Computed values

Task: estimate the HSE result for interstitial hydrogen close to the interface between SiO2 and GaN(1-100) (depth 5.3 Å in GaN from interface 1, N-bonded (1) at charge +1, Ga-bonded (3) at charge -1) (remark: one site in one model; its depth differs with its charge; this method missed its lab check).
Answer: ε(+1/-1) − E_VBM, GaN 2.78 eV, (+1/-1) charge transition level below the CBM of GaN 0.43 eV, (+1/-1) charge transition level above the VBM of amorphous SiO2 3.67 eV and energy from the +1/-1 transition level up to the amorphous SiO2 CBM 3.80 eV